Calculated properties

triclinic Mg$_2$Zn$_2$Si$_4$P$_5$N$_3$ (space group P1)
functional: LDA
remark: doubtful: it includes the strain energy of another functional's geometry
energy relative to the composition-weighted average of MgZnSi$_2$N$_4$ and MgZnSi$_2$P$_4$ in their P21 forms: 108.7 meV atom⁻¹